Compound	Symmetry	Case	measured	Functional	Result
wurtzite AlP	P63mc	temperature: 300	AlP (zincblende, F-43m): thermal conductivity 0.9 W/(cm K)	Boltzmann equation in the hybrid HSE06	mean lattice thermal conductivity at 300 K by the Boltzmann equation in HSE06 93.42 W/(m K); lattice thermal conductivity in HSE06 at 300 K in the worst direction 89.0 W/(m K); ratio of the best direction's lattice thermal conductivity to the worst's at 300 K by the Boltzmann equation in HSE06 1.08; mean width of the phonons, as a share of their frequency, at 300 K by the Boltzmann equation in HSE06 0.31 %; share of the lattice thermal conductivity that is tunnelling between modes at 300 K by the Boltzmann equation in HSE06 0.05 %
trigonal NaCoGe2O6	P-31m	temperature: 300	-	Boltzmann equation in r2SCAN	mean lattice thermal conductivity at 300 K by the Boltzmann equation in r2SCAN 15.28 W/(m K); lattice thermal conductivity in r2SCAN at 300 K in the worst direction 1.75 W/(m K); ratio of the lattice thermal conductivity in r2SCAN at 300 K in the best direction to that in the worst 12.6; mean width of the phonons, as a share of their frequency, in r2SCAN at 300 K 1.3 %; share of the lattice thermal conductivity that is tunnelling between modes at 300 K by the Boltzmann equation in r2SCAN 3.37 %